Relaxed structures from a DFT study of an N vacancy near the interface of Si3N4 on GaN(1-100)

They can include metastable forms and reference structures, such as a clean host or a free molecule. Learned potentials proposed many of the starting structures, and made any amorphous part.

A periodic cell (Ga80H18N149Si50, charge +4, net moment 1 μB), relaxed in r2SCAN:
297
Lattice="12.7344 0 0 0 10.3688 0 -0.7444 -0.0573 24.4299" pbc="T T T"
Ga 10.968 2.45 0.517
Ga 4.728 2.473 0.481
Ga 7.821 2.606 0.461
N 4.56 4.503 0.527
N 1.316 4.552 0.639
N 1.477 9.573 0.551
Ga 1.458 2.527 0.663
N 10.842 4.466 0.726
N 7.703 4.621 0.681
N 10.869 9.711 0.66
N 4.731 9.708 0.768
Ga 1.309 7.66 0.882
Ga 10.855 7.736 0.913
Ga 4.532 7.774 0.915
Ga 7.725 7.734 0.974
N 7.781 9.668 0.974
N 9.366 1.956 1.523
Ga 12.555 10.326 1.517
N 3.108 1.939 1.559
N 12.556 1.91 1.552
N 6.276 1.999 1.581
Ga 2.947 5.138 1.592
Ga 3.048 10.353 1.623
Ga 9.375 0.017 1.732
Ga 6.129 5.149 1.703
Ga 9.297 5.143 1.741
Ga 12.462 5.138 1.675
Ga 6.223 0.056 1.786
N 2.924 7.086 1.759
N 6.09 7.085 1.804
N 12.447 7.1 1.806
N 9.303 7.084 1.858
Ga 12.523 2.537 3.441
Ga 3.022 2.555 3.443
Ga 9.345 2.554 3.449
N 2.966 4.506 3.435
N 2.981 9.7 3.446
N 12.535 9.707 3.401
Ga 6.187 2.573 3.469
N 6.127 4.514 3.508
N 9.305 4.495 3.541
N 12.497 4.49 3.492
N 9.357 9.713 3.543
Ga 2.936 7.734 3.579
Ga 6.12 7.749 3.617
Ga 12.489 7.748 3.602
Ga 9.317 7.75 3.645
N 6.155 9.712 3.566
N 1.403 1.924 4.364
N 4.589 1.929 4.406
N 7.764 1.928 4.412
N 10.94 1.92 4.391
Ga 1.368 5.134 4.41
Ga 4.529 5.151 4.437
Ga 1.379 10.341 4.376
Ga 4.549 10.347 4.443
Ga 10.965 10.339 4.418
Ga 10.914 5.137 4.458
Ga 7.718 5.152 4.471
N 1.353 7.092 4.483
N 4.521 7.104 4.5
N 7.709 7.104 4.52
N 10.912 7.093 4.521
Ga 7.756 10.347 4.465
Ga 1.38 2.55 6.237
N 1.369 9.692 6.225
Ga 10.927 2.546 6.26
Ga 4.56 2.562 6.266
Ga 7.738 2.557 6.275
N 1.37 4.502 6.258
N 4.537 4.513 6.277
N 7.708 4.507 6.301
N 10.904 4.496 6.295
Ga 1.352 7.732 6.309
Ga 4.526 7.743 6.33
Ga 7.705 7.739 6.347
Ga 10.902 7.73 6.341
N 4.529 9.699 6.271
N 7.727 9.694 6.284
N 10.942 9.689 6.26
N -0.205 1.908 7.192
N 2.963 1.923 7.199
N 6.142 1.929 7.221
N 9.336 1.913 7.2
Ga 2.95 5.143 7.213
Ga 6.118 5.148 7.232
Ga 9.303 5.132 7.225
Ga 12.51 5.127 7.198
N 2.934 7.098 7.245
N 12.5 7.083 7.237
Ga -0.202 10.323 7.181
Ga 2.938 10.337 7.182
Ga 6.126 10.342 7.177
Ga 9.335 10.327 7.158
N 6.109 7.104 7.269
N 9.298 7.085 7.253
Ga -0.205 2.532 9.044
Ga 9.323 2.546 9.047
Ga 2.963 2.569 9.042
N -0.226 4.481 9.046
N -0.2 9.674 9.034
N 2.936 9.697 9.029
N 6.107 9.71 9.008
N 9.31 9.668 8.977
Ga 6.133 2.575 9.072
N 2.96 4.517 9.073
N 6.109 4.521 9.086
N 9.276 4.493 9.08
Ga -0.26 7.716 9.057
Ga 2.918 7.742 9.064
Ga 9.27 7.713 9.081
Ga 6.092 7.753 9.097
Ga 4.524 0.009 9.913
Ga 7.726 10.336 9.861
Ga 10.902 10.297 9.864
N 1.397 1.904 10.019
N 7.739 1.928 10.007
N 10.933 1.879 9.979
N 4.529 1.971 10.044
Ga 1.358 5.12 9.976
Ga 7.683 5.139 10.035
Ga 10.897 5.088 9.951
Ga 4.538 5.158 10.04
N 10.875 7.04 9.977
N 1.323 7.08 10.003
N 4.485 7.112 10.041
Ga 1.378 10.319 9.991
N 7.668 7.09 10.057
N 10.879 9.596 11.651
N 4.547 9.744 11.718
N 7.707 9.66 11.653
Ga 10.969 2.464 11.821
Ga 7.757 2.587 11.847
N 10.906 4.417 11.788
N 1.374 4.479 11.827
Ga 1.26 7.729 11.795
Ga 10.821 7.654 11.784
Ga 4.395 7.788 11.834
Ga 1.43 2.521 11.851
Ga 4.529 2.66 11.887
N 7.624 4.539 11.92
N 4.543 4.619 11.942
Ga 7.597 7.73 11.887
N 1.412 9.676 11.877
Ga 6.176 0.038 12.531
Ga -0.282 10.21 12.641
Ga 9.31 10.167 12.557
N 6.143 1.951 12.674
Ga -0.245 5.039 12.733
N 9.361 1.727 12.784
N -0.109 1.776 12.786
Ga 9.305 4.937 12.774
N 9.254 6.928 12.815
N -0.339 7.09 12.8
Ga 3.079 10.293 12.834
Ga 2.881 5.179 12.852
N 2.722 7.139 12.911
N 3.006 1.895 13.018
Ga 6.083 5.267 13.043
N 5.938 7.348 12.971
H 6.147 2.146 13.677
H 11.868 9.483 13.918
N 8.876 9.186 14.196
N -0.241 3.963 14.329
N 3.772 9.151 14.337
N 9.293 3.85 14.369
Si 5.396 8.481 14.366
N 6.385 9.877 14.35
Si 9.576 2.161 14.488
Si -0.091 2.292 14.482
N 3.096 4.302 14.499
Si 9.225 7.486 14.473
Si -0.368 7.747 14.451
Si 2.524 8.02 14.484
Si 2.919 2.595 14.666
N 5.997 4.965 15.01
N 0.984 8.807 15.003
N 11.161 1.698 15.108
N 10.772 7.75 15.138
Si 7.829 10.063 15.244
N 0.16 6.371 15.342
N 1.431 2.012 15.48
Si 4.465 4.376 15.538
N 8.389 6.289 15.502
H 11.13 0.818 15.611
N 8.586 1.21 15.637
Si -0.476 4.865 15.685
N 4.309 2.602 15.798
Si 9.13 4.646 15.839
N 2.731 6.947 15.795
N 5.525 7.532 15.781
Si 6.73 6.266 16.045
H 10.77 7.58 16.146
H 7.296 3.499 16.537
N 10.75 4.854 16.453
H 1.621 4.223 16.636
Si 1.278 6.504 16.584
N 7.677 9.05 16.581
Si 4.152 7.03 16.683
H 6.723 8.725 16.712
Si 0.872 9.274 16.725
N 8.246 3.541 16.908
N 4.247 5.311 17.025
N 0.842 4.726 17.084
Si 1.649 1.6 17.225
N 2.183 10.297 17.223
Si 8.685 1.876 17.312
Si 4.491 2.208 17.448
N 0.832 7.777 17.609
H 9.931 9.753 17.573
N 12.162 9.863 17.669
N 4.883 0.556 17.946
N 6.624 6.24 17.889
Si 10.824 5.406 18.045
Si 8.559 9.463 17.969
Si 3.603 9.767 18.032
N 2.908 2.393 18.147
N 3.834 8.062 18.066
N 0.271 2.045 18.186
N 10.183 2.118 18.199
N 10.888 7.091 18.19
N 7.797 0.671 18.336
N 5.624 3.277 18.262
Si 5.395 5.082 18.262
Si 12.139 8.228 18.438
Si 11.578 0.992 18.561
Si 0.428 3.739 18.632
N 9.364 5.155 18.948
Si 6.267 0.275 19.047
N 8.466 8.078 18.966
N 11.656 4.312 19.09
H 2.337 6.218 19.051
Si 10.043 3.541 19.342
Si 6.871 7.502 19.293
Si 9.58 6.879 19.366
Si 3.474 7.055 19.447
N 6.035 9.003 19.418
N 4.809 5.898 19.698
Si 2.836 2.806 19.841
N 1.629 4.061 19.834
Si 5.81 2.803 19.935
H 7.518 4.376 19.868
N -0.465 8.163 20.105
N 11.106 0.418 20.215
H 5.433 8.961 20.24
N 6.01 1.202 20.49
N 4.315 3.331 20.548
N 6.977 3.882 20.584
N 3.006 7.998 20.815
N 9.521 2.867 20.859
H -0.609 3.427 20.961
N 10.057 6.92 20.976
N 6.924 7.229 21.016
N 2.315 1.629 21.058
Si 4.819 4.881 21.111
Si 11.896 9.484 21.093
Si 2.351 9.619 21.137
H 10.77 6.212 21.173
N -0.54 2.482 21.309
Si 1.719 4.886 21.35
H 7.232 6.308 21.3
Si 10.676 1.694 21.437
H 3.113 1.64 21.722
N 0.72 9.804 21.676
Si 8.099 3.278 21.848
N 3.317 5.391 21.794
Si 0.955 2.25 22.097
N 1.057 6.294 22.134
Si 2.643 7.037 22.23
Si 5.992 1.069 22.297
Si 9.866 7.856 22.374
Si 6.999 8.299 22.449
H 11.519 3.788 22.512
N 11.056 9.105 22.512
N 1.297 3.838 22.584
N 8.582 9.045 22.616
N 5.541 4.92 22.693
N 5.814 9.652 22.651
N 8.464 4.665 22.813
N 11.461 4.755 22.821
N 2.779 9.623 22.829
N 7.218 2.149 22.873
N 10.209 1.35 23.099
N 4.549 1.387 23.288
Si 0.342 5.128 23.364
Si 1.147 10.118 23.359
Si 9.892 10.06 23.357
N 0.864 1.396 23.531
Si 4.06 5.342 23.475
Si 7.005 5.363 23.524
Si 4.281 10.064 23.509
Si 9.979 5.164 23.563
N 6.908 7.062 23.647
N 9.991 6.829 23.697
N 3.568 6.969 23.652
H 0.161 6.731 24.025
H 6.992 9.874 24.42

A periodic cell (Ga80H18N149Si50, charge +3), relaxed in r2SCAN:
297
Lattice="12.7344 0 0 0 10.3688 0 -0.7444 -0.0573 24.4299" pbc="T T T"
H 7.717 9.909 -0.002
Ga 4.703 2.415 0.469
Ga 10.949 2.431 0.517
Ga 7.798 2.583 0.451
N 4.533 4.468 0.515
N 1.463 9.579 0.549
N 10.856 9.686 0.635
Ga 1.47 2.382 0.727
N 7.68 4.598 0.687
N 1.268 4.382 0.812
N 10.81 4.458 0.765
N 4.76 9.692 0.849
Ga 1.356 7.675 0.908
Ga 10.845 7.721 0.895
Ga 7.728 7.71 0.972
Ga 4.587 7.761 0.968
N 7.778 9.645 0.981
N 9.351 1.936 1.524
Ga 12.537 10.283 1.504
N 3.119 1.884 1.618
N 12.528 1.857 1.558
N 6.267 1.988 1.586
Ga 2.957 5.078 1.622
Ga 9.371 -0.004 1.727
Ga 6.111 5.119 1.708
N 12.48 7.062 1.747
Ga 3.067 10.303 1.651
Ga 6.239 0.05 1.816
Ga 9.26 5.125 1.76
Ga 12.408 5.088 1.755
N 2.941 7.037 1.753
N 6.125 7.051 1.855
N 9.311 7.066 1.864
N 12.531 9.674 3.396
Ga 3.026 2.524 3.475
Ga 9.338 2.534 3.452
Ga 12.517 2.501 3.454
Ga 6.183 2.554 3.476
N 2.971 4.478 3.466
N 6.122 4.492 3.521
N 12.478 4.458 3.547
N 2.982 9.66 3.472
N 9.358 9.697 3.543
N 9.294 4.475 3.557
Ga 2.947 7.7 3.592
Ga 6.139 7.734 3.646
Ga 9.318 7.735 3.648
Ga 12.498 7.72 3.582
N 6.167 9.694 3.595
N 1.396 1.897 4.375
N 4.594 1.906 4.428
N 7.763 1.913 4.421
N 10.932 1.897 4.397
Ga 1.369 5.107 4.431
Ga 1.376 10.312 4.382
Ga 10.964 10.316 4.421
Ga 4.536 5.13 4.459
Ga 7.711 5.135 4.487
Ga 10.894 5.118 4.487
N 1.352 7.065 4.478
N 4.529 7.083 4.512
N 7.724 7.086 4.541
N 10.922 7.075 4.508
Ga 4.555 10.324 4.46
Ga 7.764 10.334 4.483
N 1.368 9.677 6.229
Ga 1.379 2.533 6.251
Ga 4.564 2.549 6.284
Ga 7.739 2.548 6.286
Ga 10.925 2.532 6.269
N 1.372 4.486 6.273
N 4.542 4.5 6.295
N 7.708 4.497 6.314
N 10.899 4.484 6.314
Ga 1.353 7.719 6.31
Ga 4.531 7.732 6.343
Ga 10.908 7.719 6.339
N 4.531 9.685 6.285
N 7.733 9.685 6.296
N 10.944 9.677 6.261
Ga 7.714 7.732 6.364
N -0.207 1.898 7.198
N 2.963 1.912 7.206
N 6.146 1.922 7.232
N 9.337 1.906 7.206
Ga 2.953 5.133 7.227
Ga 6.123 5.143 7.25
Ga 9.302 5.127 7.243
Ga 12.51 5.118 7.21
N 2.935 7.088 7.244
N 12.503 7.073 7.234
Ga -0.202 10.313 7.189
Ga 2.939 10.326 7.193
Ga 6.129 10.335 7.189
Ga 9.339 10.32 7.17
N 6.115 7.098 7.277
N 9.309 7.08 7.257
N -0.199 9.672 9.033
N 2.938 9.696 9.035
N 6.107 9.711 9.011
N 9.311 9.67 8.981
Ga -0.204 2.529 9.055
Ga 9.327 2.547 9.057
Ga 2.966 2.566 9.054
Ga 6.139 2.578 9.085
N -0.221 4.477 9.05
N 2.965 4.514 9.079
N 6.117 4.524 9.095
N 9.28 4.494 9.088
Ga -0.258 7.714 9.059
Ga 2.924 7.741 9.067
Ga 9.275 7.716 9.091
Ga 6.104 7.757 9.11
Ga 4.528 0.011 9.926
Ga 7.725 10.344 9.872
Ga 10.902 10.299 9.874
N 1.398 1.903 10.023
N 7.744 1.938 10.009
N 10.936 1.882 9.982
N 4.532 1.974 10.047
Ga 1.362 5.119 9.982
Ga 10.902 5.091 9.961
Ga 4.545 5.163 10.046
N 10.882 7.041 9.972
N 1.329 7.079 9.992
N 4.491 7.116 10.036
Ga 1.378 10.317 10
Ga 7.692 5.152 10.051
N 7.678 7.1 10.064
N 10.88 9.604 11.646
N 7.702 9.683 11.645
N 4.548 9.757 11.728
Ga 10.965 2.466 11.832
N 10.915 4.42 11.788
N 1.381 4.478 11.827
Ga 1.266 7.736 11.784
Ga 10.821 7.663 11.785
Ga 4.415 7.802 11.831
Ga 1.431 2.519 11.86
Ga 7.772 2.599 11.857
Ga 4.537 2.671 11.894
N 4.555 4.63 11.936
N 7.643 4.554 11.924
Ga 7.628 7.762 11.914
N 1.41 9.681 11.879
Ga 6.187 0.053 12.562
Ga 9.307 10.16 12.587
N 6.151 1.974 12.668
Ga -0.238 5.044 12.733
Ga -0.292 10.2 12.654
N 9.365 1.741 12.781
N -0.107 1.768 12.79
Ga 9.321 4.973 12.788
Ga 2.892 5.19 12.84
N 9.272 6.954 12.814
N -0.321 7.09 12.77
Ga 3.081 10.301 12.844
N 2.739 7.148 12.886
N 3.008 1.903 13.02
Ga 6.104 5.296 13.035
N 5.951 7.374 12.958
H 6.155 2.156 13.673
H 11.833 9.46 13.919
N 8.935 9.229 14.189
N -0.25 3.957 14.323
N 9.326 3.873 14.369
Si -0.356 7.717 14.437
Si 5.419 8.542 14.362
N 3.762 9.163 14.356
N 6.322 9.967 14.395
Si 9.57 2.175 14.49
Si -0.099 2.291 14.485
N 3.119 4.313 14.481
Si 9.277 7.586 14.483
Si 2.529 8.017 14.454
Si 2.92 2.612 14.666
N 6.029 4.971 14.99
N 0.998 8.819 14.953
N 11.156 1.697 15.113
N 10.833 7.641 15.152
Si 7.845 10.053 15.177
N 0.25 6.341 15.274
N 1.432 2.036 15.485
Si 4.497 4.38 15.51
N 8.425 6.319 15.495
H 11.113 0.79 15.564
N 8.556 1.243 15.62
Si -0.444 4.877 15.674
N 5.563 7.533 15.732
N 4.31 2.618 15.796
Si 9.158 4.686 15.83
N 2.756 6.943 15.756
Si 6.775 6.289 16.024
H 10.862 7.227 16.073
H 7.323 3.531 16.445
N 10.788 4.89 16.461
N 7.694 9.057 16.549
Si 1.308 6.523 16.552
Si 4.193 7.016 16.604
H 1.647 4.256 16.681
H 6.734 8.767 16.699
Si 0.858 9.325 16.653
N 8.245 3.581 16.883
N 4.279 5.317 16.99
N 0.854 4.769 17.094
N 2.179 -0.029 17.21
Si 1.651 1.666 17.242
Si 8.658 1.904 17.272
Si 4.471 2.276 17.456
N 0.804 7.822 17.519
H 9.929 9.784 17.595
N 12.146 9.937 17.592
Si 3.699 9.771 17.692
N 4.866 0.601 17.912
N 6.629 6.271 17.883
N 3.897 8.111 17.932
Si 8.548 9.486 17.943
Si 10.831 5.433 18.056
N 0.271 2.13 18.187
N 10.161 2.157 18.176
N 2.893 2.495 18.156
Si 5.407 5.108 18.247
N 10.902 7.116 18.244
N 7.779 0.693 18.324
N 5.623 3.305 18.271
Si 12.129 8.295 18.354
Si 11.581 1.072 18.512
Si 0.44 3.831 18.653
H 2.387 6.304 18.809
N 9.353 5.171 18.918
Si 6.253 0.303 19.037
N 8.459 8.114 18.975
N 11.641 4.332 19.119
Si 10.015 3.559 19.325
Si 3.493 7.129 19.334
Si 6.862 7.534 19.284
Si 9.556 6.891 19.361
N 6.024 9.03 19.393
N 4.774 5.94 19.66
H 7.546 4.335 19.843
Si 2.787 2.964 19.863
N 1.603 4.264 19.873
Si 5.779 2.835 19.953
N -0.246 8.443 19.969
H 5.302 8.983 20.112
N 11.154 0.553 20.203
N 5.937 1.215 20.48
N 4.299 3.405 20.545
N 7 3.863 20.568
N 2.969 8.15 20.595
H -0.564 3.335 20.824
N 2.107 1.849 20.944
N 9.516 2.893 20.863
Si 1.176 8.278 20.885
N 9.952 6.862 20.986
N 6.867 7.23 21.006
Si 4.76 4.955 21.105
Si 11.874 9.617 21.076
H 10.619 6.121 21.198
H 2.743 1.145 21.307
H 7.2 6.31 21.27
Si 1.71 5.218 21.373
Si 10.678 1.762 21.478
N -0.571 2.603 21.527
Si 8.068 3.257 21.846
N 3.33 5.521 21.837
N 1.22 6.831 21.823
N 0.685 9.671 21.794
Si 1.018 2.414 22.142
Si 5.906 1.032 22.294
Si 2.929 7.516 22.334
Si 9.793 7.844 22.345
H 11.546 3.884 22.362
Si 6.945 8.278 22.449
N 10.942 9.119 22.396
N 1.277 4.112 22.607
N 8.512 9.034 22.634
N 5.54 4.877 22.672
N 5.765 9.609 22.656
N 8.443 4.624 22.843
N 7.155 2.119 22.862
N 11.431 4.752 22.916
N 2.777 9.225 23.022
N 10.184 1.346 23.113
N 4.467 1.292 23.306
Si 9.835 10.048 23.328
Si 1.279 10.075 23.32
N 1.081 1.417 23.506
Si 4.062 5.328 23.458
Si 6.975 5.336 23.52
Si 4.229 9.96 23.533
Si 0.219 4.932 23.646
Si 9.928 5.157 23.596
N 6.905 7.032 23.648
N 9.961 6.83 23.685
N 3.78 6.971 23.707
H 0.44 6.454 23.945

A periodic cell (Ga80H18N149Si50, charge +3), relaxed in r2SCAN:
297
Lattice="12.7344 0 0 0 10.3688 0 -0.7444 -0.0573 24.4299" pbc="T T T"
Ga 4.715 2.426 0.475
Ga 10.956 2.446 0.526
Ga 7.803 2.597 0.452
N 4.54 4.483 0.525
N 1.466 9.576 0.539
N 10.874 9.694 0.64
Ga 1.474 2.393 0.74
N 7.687 4.616 0.687
N 1.278 4.388 0.827
N 10.818 4.472 0.766
N 4.768 9.7 0.85
Ga 1.368 7.669 0.908
Ga 10.857 7.728 0.903
Ga 7.737 7.726 0.974
Ga 4.595 7.774 0.985
N 7.788 9.66 0.98
N 9.358 1.95 1.53
Ga 12.546 10.294 1.514
N 3.127 1.895 1.627
N 12.532 1.866 1.571
N 6.277 2.004 1.598
Ga 2.967 5.086 1.634
Ga 9.381 0.011 1.726
Ga 6.121 5.13 1.714
Ga 3.086 10.317 1.664
Ga 6.248 0.065 1.816
Ga 9.267 5.137 1.762
Ga 12.415 5.097 1.762
N 2.95 7.047 1.767
N 12.491 7.071 1.756
N 6.138 7.064 1.86
N 9.321 7.079 1.866
N 12.543 9.684 3.402
Ga 3.035 2.536 3.485
Ga 9.345 2.546 3.458
Ga 12.524 2.513 3.464
Ga 6.193 2.567 3.485
N 2.98 4.489 3.478
N 6.131 4.506 3.528
N 2.99 9.671 3.478
N 9.368 9.709 3.543
N 9.303 4.489 3.56
N 12.486 4.47 3.555
Ga 2.955 7.711 3.603
Ga 12.508 7.73 3.589
N 6.176 9.708 3.596
Ga 6.15 7.747 3.651
Ga 9.328 7.748 3.651
N 1.404 1.909 4.384
N 4.603 1.918 4.436
N 7.772 1.926 4.429
N 10.939 1.909 4.404
Ga 1.377 5.119 4.44
Ga 1.385 10.324 4.391
Ga 10.972 10.328 4.426
Ga 4.546 5.143 4.468
Ga 7.72 5.148 4.493
Ga 10.902 5.13 4.493
N 1.361 7.077 4.487
N 4.54 7.096 4.518
N 7.735 7.099 4.546
N 10.931 7.088 4.513
Ga 4.566 10.336 4.467
Ga 7.773 10.347 4.485
N 1.377 9.689 6.236
Ga 1.387 2.546 6.26
Ga 10.933 2.545 6.277
Ga 4.573 2.561 6.292
Ga 7.748 2.561 6.294
N 1.38 4.498 6.281
N 4.551 4.513 6.303
N 7.717 4.51 6.32
N 10.907 4.496 6.32
Ga 1.361 7.731 6.319
Ga 10.916 7.731 6.345
N 4.54 9.698 6.29
N 7.742 9.698 6.299
N 10.953 9.689 6.265
Ga 4.541 7.744 6.351
Ga 7.723 7.745 6.369
N -0.199 1.911 7.206
N 2.971 1.925 7.214
N 6.155 1.935 7.239
N 9.346 1.919 7.213
Ga -0.217 5.13 7.218
Ga 2.962 5.146 7.234
Ga 9.31 5.14 7.25
N 12.511 7.086 7.24
Ga -0.194 10.325 7.195
Ga 2.948 10.339 7.2
Ga 6.138 10.348 7.195
Ga 9.348 10.333 7.175
Ga 6.132 5.156 7.257
N 2.944 7.101 7.25
N 6.125 7.111 7.283
N 9.317 7.093 7.262
N -0.191 9.685 9.039
N 2.946 9.709 9.041
N 6.115 9.725 9.016
N 9.32 9.683 8.986
Ga -0.196 2.541 9.063
Ga 2.974 2.579 9.062
Ga 6.148 2.591 9.093
Ga 9.335 2.56 9.064
N -0.213 4.49 9.058
N 2.973 4.527 9.086
N 6.126 4.537 9.102
N 9.288 4.507 9.095
Ga -0.251 7.727 9.066
Ga 9.283 7.729 9.097
Ga 2.932 7.754 9.073
Ga 6.113 7.77 9.117
Ga 4.537 0.024 9.932
Ga 7.734 -0.012 9.878
Ga 10.91 10.312 9.88
N 1.406 1.916 10.031
N 10.944 1.896 9.989
N 7.752 1.951 10.015
Ga 1.37 5.132 9.99
Ga 10.91 5.104 9.969
N 1.337 7.092 9.998
N 4.5 7.13 10.041
N 10.89 7.055 9.979
Ga 1.386 10.33 10.007
N 4.54 1.987 10.054
Ga 4.554 5.176 10.053
Ga 7.7 5.165 10.058
N 7.687 7.114 10.07
N 10.888 9.618 11.652
N 7.71 9.697 11.65
N 4.556 9.77 11.733
Ga 10.973 2.48 11.84
N 10.922 4.434 11.795
N 1.389 4.491 11.834
Ga 1.274 7.749 11.79
Ga 10.828 7.677 11.792
Ga 4.423 7.815 11.837
Ga 1.439 2.531 11.87
Ga 7.78 2.613 11.863
Ga 4.544 2.684 11.902
N 4.563 4.643 11.943
N 7.65 4.568 11.93
Ga 7.635 7.775 11.92
N 1.418 9.695 11.884
Ga 6.195 0.067 12.566
Ga 9.314 10.175 12.593
N 6.159 1.988 12.674
Ga -0.231 5.057 12.741
Ga -0.284 10.213 12.66
N -0.1 1.782 12.797
N 9.372 1.756 12.787
Ga 9.328 4.988 12.795
Ga 2.901 5.202 12.847
N 9.279 6.97 12.822
N -0.314 7.104 12.775
N 2.747 7.16 12.89
Ga 3.09 10.316 12.851
N 3.016 1.917 13.03
Ga 6.111 5.309 13.044
N 5.96 7.387 12.962
H 6.164 2.168 13.68
H 11.837 9.473 13.924
N 8.945 9.247 14.197
N -0.243 3.97 14.331
N 9.333 3.889 14.376
Si -0.35 7.732 14.441
Si 5.428 8.556 14.366
N 3.771 9.175 14.358
N 6.33 9.981 14.398
Si 9.576 2.191 14.497
Si -0.092 2.304 14.493
N 3.128 4.326 14.487
Si 9.283 7.603 14.49
Si 2.538 8.031 14.456
Si 2.925 2.626 14.679
N 6.035 4.982 14.998
N 1.007 8.834 14.953
N 11.162 1.71 15.118
N 10.84 7.657 15.159
Si 7.851 10.071 15.182
N 0.256 6.357 15.281
N 1.437 2.047 15.491
Si 4.503 4.393 15.522
N 8.431 6.335 15.503
H 11.117 0.799 15.561
N 8.558 1.263 15.625
Si -0.435 4.89 15.683
N 5.573 7.547 15.735
N 4.306 2.636 15.821
Si 9.162 4.703 15.837
N 2.764 6.959 15.761
Si 6.78 6.301 16.033
H 10.872 7.22 16.069
H 7.322 3.553 16.439
N 10.793 4.907 16.466
Si 1.317 6.537 16.557
Si 4.203 7.034 16.605
N 7.7 9.075 16.554
Si 0.87 9.344 16.649
H 1.657 4.273 16.697
H 6.74 8.787 16.705
N 8.239 3.603 16.887
N 4.29 5.337 16.996
N 0.861 4.789 17.101
N 2.184 -0.016 17.216
Si 1.654 1.682 17.255
Si 8.652 1.927 17.276
Si 4.451 2.298 17.488
N 0.811 7.842 17.521
H 9.934 9.811 17.598
N 12.148 9.958 17.586
Si 3.704 9.792 17.708
N 4.868 0.622 17.928
N 6.635 6.286 17.894
N 3.912 8.13 17.933
Si 8.553 9.511 17.946
Si 10.841 5.447 18.062
N 0.261 2.156 18.175
N 10.155 2.183 18.176
N 2.878 2.499 18.185
N 10.917 7.131 18.249
N 7.781 0.714 18.329
N 5.605 3.323 18.305
Si 5.409 5.119 18.26
Si 12.13 8.318 18.338
Si 11.579 1.108 18.492
Si 0.458 3.855 18.669
H 2.399 6.317 18.788
N 9.36 5.195 18.927
Si 6.257 0.325 19.048
N 8.476 8.135 18.977
N 11.647 4.346 19.124
Si 10.019 3.581 19.333
Si 3.507 7.133 19.319
Si 6.88 7.552 19.284
Si 9.57 6.91 19.365
N 6.041 9.047 19.4
N 4.774 5.947 19.671
H 7.514 4.338 19.846
Si 2.731 2.87 19.945
N 1.617 4.299 19.878
Si 5.742 2.848 19.988
N -0.222 8.488 19.959
H 5.327 8.998 20.127
N 11.156 0.592 20.197
N 5.947 1.229 20.494
N 4.259 3.401 20.595
N 6.977 3.88 20.585
N 2.97 8.154 20.578
H -0.526 3.263 20.799
Si 1.208 8.248 20.83
N 2.008 1.751 20.921
N 9.507 2.91 20.867
N 10.019 6.895 20.979
N 6.899 7.244 21.004
Si 11.874 9.661 21.043
Si 4.737 4.96 21.113
H 1.37 0.246 21.195
H 10.684 6.147 21.177
H 7.189 6.311 21.268
Si 1.705 5.228 21.369
Si 10.673 1.795 21.498
N -0.583 2.624 21.587
N 0.782 9.808 21.689
Si 8.062 3.279 21.849
N 3.322 5.581 21.845
N 1.204 6.866 21.832
Si 1.06 2.413 22.124
Si 5.913 1.048 22.301
Si 2.933 7.511 22.336
Si 9.862 7.858 22.347
H 11.583 3.885 22.359
Si 6.989 8.295 22.443
N 11.044 9.136 22.42
N 1.307 4.125 22.618
N 8.58 9.047 22.607
N 5.535 4.907 22.679
N 5.795 9.619 22.659
N 8.452 4.648 22.843
N 7.161 2.14 22.871
N 11.453 4.761 22.924
N 2.779 9.236 23.016
N 10.186 1.358 23.125
N 4.5 1.296 23.341
Si 9.879 10.059 23.336
Si 1.316 10.11 23.363
N 1.069 1.43 23.525
Si 4.063 5.35 23.473
Si 6.982 5.357 23.52
Si 4.244 9.969 23.529
Si 9.947 5.17 23.593
N 6.935 7.056 23.647
Si 0.236 4.925 23.657
N 9.999 6.845 23.686
N 3.778 6.993 23.725
H 0.47 6.453 23.957
H 6.972 9.867 24.427
